Simulation summary

crystal	space group	case	method	result
cubic NH4At	P-43m, no. 215	-	HSE06	calculated largest energy gap near the Fermi level 3.236 eV; calculated E_gap (HOMO-LUMO) 3.236 eV
orthorhombic TaScLa2O7	Imma, no. 74	Cd_Sc center, substituted fraction x = 1/4	r2SCAN	cell parameter a 7.499 angstrom; b-axis lattice constant 7.625 angstrom; c-axis length 10.74 angstrom; average of the 6 shortest interatomic distances from the doping site 2.247 angstrom; volume change per atom 0.966 %